Simulation summary

According to LAK, hexagonal TiN [P-62m, #189] has an average DOS within approximately ±0.4 eV of the Fermi level of 0.645 states/eV per atom.

At the PET-OMat-S (machine-learned potential) level, the (110) surface of NiTaO4 [I41md] (9.3 Å film) shows an E_surf of 0.8 J m-2.